Computed values

clean Si(001)-(2×1) surface with rebonded SB step edges, reaction SiHCl3(g) → SiCl3* + H* (dissociative adsorption) at the two atoms of the upper terrace's last dimer (bare Si and bare Si), 4.73 nm² surface cell; transition-state theory on r²SCAN+rVV10 (remark: this method missed its lab check on barriers; the steps were kept buckled, though a level form with spins is lower in some methods); log10 k (s⁻¹) for barrier crossing from the adsorbed state, 800 °C 9.9; log10 k (s⁻¹) for barrier crossing from the adsorbed state, 1000 °C 10.2
Cl-covered Si(001)-2×1, reaction SiCl2(g) + Cl* → SiCl3* (insertion in a surface bond) at a surface Ge atom next to Ge, 2.36 nm² surface cell; transition-state theory on HSE06-D3(BJ)//r²SCAN+rVV10 (remark: not checked against measurements); log10 k (s⁻¹) for barrier crossing from the adsorbed state, 800 °C 10.8; log10 k (s⁻¹) for barrier crossing from the adsorbed state, 1000 °C 10.9
hydroxylated α-cristobalite SiO2(101) with 4.9 single silanols per nm², reaction O-AlCl2* + H2O → O-AlCl(OH)* + HCl (co-reactant's ligand exchange; following O-H* + AlCl3 → O-AlCl2* + HCl; the grafted Al is bonded to one O and one OH of the surface), 1.63 nm² surface cell; transition-state theory on RPBE//r²SCAN+rVV10 (remark: r2SCAN+rVV10 missed its lab check on barriers; a higher saddle may lie on the way; the products lie above the transition state); log10 k (s⁻¹) for barrier crossing from the adsorbed state, 400 °C 3.1